AlFeLiF6 (space group P4_2nm, tetragonal)
functional: r2SCAN+U
mean Bader charge (Li): 0.93 e
mean Bader charge (Fe): 1.62 e
mean Bader charge (Al): 2.64 e
mean Bader charge (F): -0.86 e

Zn9Rh2Sr (space group I4_1/amd, tetragonal)
functional: r2SCAN
mean Bader charge (Sr): 1.37 e
mean Bader charge (Rh): -0.91 e
mean Bader charge (Zn): 0.05 e

KTlIn2Te4 (space group I422)
functional: r2SCAN+rVV10
mean Bader charge (K): 0.79 e
mean Bader charge (Tl): 0.48 e
mean Bader charge (In): 0.82 e
mean Bader charge (Te): -0.73 e

Pd2Sr2Ge (space group C2/c, monoclinic)
functional: r2SCAN
mean Bader charge (Sr): 1.32 e
mean Bader charge (Pd): -1.02 e
mean Bader charge (Ge): -0.61 e

ZrFeBC (space group P4/nmm)
functional: r2SCAN
mean Bader charge (Zr): 2.02 e
mean Bader charge (Fe): 0.12 e
mean Bader charge (B): 0.10 e
mean Bader charge (C): -2.24 e

InNiCoSc (space group F-43m, cubic)
functional: r2SCAN
mean Bader charge (Sc): 1.50 e
mean Bader charge (Co): -0.56 e
mean Bader charge (Ni): -0.84 e
mean Bader charge (In): -0.10 e

Cu6PtPd5 (space group Cmmm, orthorhombic)
functional: r2SCAN
mean Bader charge (Pd): -0.24 e
mean Bader charge (Pt): -0.54 e
mean Bader charge (Cu): 0.29 e

AgAcSrS3 (space group Cmcm, orthorhombic)
functional: r2SCAN+rVV10
mean Bader charge (Ag): 0.18 e
mean Bader charge (Sr): 1.57 e
mean Bader charge (Ac): 2.03 e
mean Bader charge (S): -1.26 e

Y2Sc2C2N (space group C2/m)
functional: r2SCAN
mean Bader charge (Y): 1.78 e
mean Bader charge (Sc): 1.52 e
mean Bader charge (C): -2.29 e
mean Bader charge (N): -2.04 e

Pt4La4Ca (space group I4/m, tetragonal)
functional: r2SCAN
mean Bader charge (Ca): 1.29 e
mean Bader charge (La): 1.44 e
mean Bader charge (Pt): -1.77 e

Ni2CoO2(BO3) (space group Pbam)
functional: r2SCAN+U
mean Bader charge (Ni): 1.35 e
mean Bader charge (Co): 1.55 e
mean Bader charge (B): 2.41 e
mean Bader charge (O): -1.33 e

Ga2Ag7Sr3 (space group R-3m, rhombohedral)
functional: r2SCAN
mean Bader charge (Sr): 1.33 e
mean Bader charge (Ag): -0.56 e
mean Bader charge (Ga): -0.02 e

NaSr2OsO6 (space group P21/c)
functional: r2SCAN
mean Bader charge (Na): 0.87 e
mean Bader charge (Sr): 1.65 e
mean Bader charge (Os): 2.75 e
mean Bader charge (O): -1.15 e

ScGaGe2 (space group I4/mmm)
functional: r2SCAN
mean Bader charge (Sc): 1.44 e
mean Bader charge (Ga): -0.21 e
mean Bader charge (Ge): -0.62 e

ZnCaGe (space group P-6m2, hexagonal)
functional: r2SCAN
mean Bader charge (Ca): 1.42 e
mean Bader charge (Zn): -0.17 e
mean Bader charge (Ge): -1.25 e

MgIn2Sn3 (space group Cmmm)
functional: r2SCAN
mean Bader charge (Mg): 1.49 e
mean Bader charge (In): 0.16 e
mean Bader charge (Sn): -0.60 e